Simulation summary

## tetragonal CuSb₂U (100) (space group P4/nmm, no. 129), 8.6 Å film
v2-sregTM results
near-Fermi-level density of states (DOS, window half-width ≈ 0.2 eV): 0.733 states/eV per atom
electron spin polarization in an energy window around E_F: 46.18 %
maximum spin magnetic moment on a single atom: 2.517 μB

## BaAg5Zn2 (space group Immm), (100) surface, 10.4 Å film
BLYP results
near-Fermi-level density of states (DOS, window half-width ≈ 0.2 eV): 0.393 states/eV per atom

## trigonal MnNiSe₂ (101̄0) (space group P3̄m1, no. 164), 6.3 Å film
BLYP results
remark: doubtful
near-Fermi-level density of states (DOS, window half-width ≈ 0.2 eV): 0.556 states/eV per atom
electron spin polarization in an energy window around E_F: 40.14 %
maximum spin magnetic moment on a single atom: 4.074 μB

## rhombohedral In₂Mg₂SrZn₂ (112̄0) (space group R3̄m, no. 166), 4.6 Å film
r2SCAN+D3(BJ)+SOC results
remark: doubtful
near-Fermi-level density of states (DOS, window half-width ≈ 0.2 eV): 0.578 states/eV per atom

## monoclinic La₆Ru₂Zn (space group C2/m, no. 12)
DFT-PBEsol results
near-Fermi-level density of states (DOS, window half-width ≈ 0.2 eV): 0.981 states/eV per atom
VRH shear modulus G: 16.65 GPa
Hill Young's modulus E_H: 44.03 GPa
ν (Hill average): 0.322
longitudinal acoustic velocity (polycrystalline average): 2.869 km s⁻¹
polycrystalline transverse sound velocity: 1.470 km s⁻¹

## tetragonal AgAuHf (100) (space group P4/nmm, no. 129), 5.1 Å film
DFT-PBEsol results
near-Fermi-level density of states (DOS, window half-width ≈ 0.2 eV): 0.743 states/eV per atom

## 1T'-WTe2 (space group P21/m), sheet, 2 layers
rVV10 results
near-Fermi-level density of states (DOS, window half-width ≈ 0.2 eV): 0.189 states/eV per atom

## Au₂Si₂Yb, (100) slab, about 11 Å thick, with Pt for the outermost Au
DFT-HSE06 results
remark: doubtful
near-Fermi-level density of states (DOS, window half-width ≈ 0.2 eV): 0.342 states/eV per atom

## Au₄InPd, (100) slab, about 9 Å thick (on the ordered crystal's own axes)
DFT-HSE06 results
remark: doubtful
near-Fermi-level density of states (DOS, window half-width ≈ 0.2 eV): 0.418 states/eV per atom

## PdCu3 (space group I4/mmm), (100) surface, 7.4 Å film
HISS+SOC results
near-Fermi-level density of states (DOS, window half-width ≈ 0.2 eV): 0.212 states/eV per atom

## FeCoPtNi (space group I-4m2)
HISS results
remark: doubtful: the cells may be in different spin or electronic states, so their differences needn't come from the stated change
near-Fermi-level density of states (DOS, window half-width ≈ 0.2 eV): 0.288 states/eV per atom
electron spin polarization in an energy window around E_F: -38.03 %

## tetragonal Sc₄SiTe₃ (100) (space group I4/mmm, no. 139), 11.4 Å film
DFT-PBEsol results
near-Fermi-level density of states (DOS, window half-width ≈ 0.2 eV): 0.549 states/eV per atom

## trigonal In₂Pd₂Sc (0001) (space group P3̄m1, no. 164), 16.4 Å film
WC results
near-Fermi-level density of states (DOS, window half-width ≈ 0.2 eV): 0.428 states/eV per atom

## rhombohedral CoCu₄ (space group R3̄m, no. 166)
DFT-PBEsol results
near-Fermi-level density of states (DOS, window half-width ≈ 0.2 eV): 0.573 states/eV per atom
electron spin polarization in an energy window around E_F: -43.37 %
VRH shear modulus G: 68.53 GPa
Hill Young's modulus E_H: 182.5 GPa
C11: 303.2 GPa
C12: 138.0 GPa

## orthorhombic Pt₂ScSi (110) (space group Cmcm, no. 63), 3.4 Å film
DFT (LDA) results
remark: doubtful
near-Fermi-level density of states (DOS, window half-width ≈ 0.2 eV): 0.427 states/eV per atom

## orthorhombic Cu₆Pt₅Zn (001) (space group Immm, no. 71), 17.1 Å film
DFT-HSE06 results
near-Fermi-level density of states (DOS, window half-width ≈ 0.2 eV): 0.299 states/eV per atom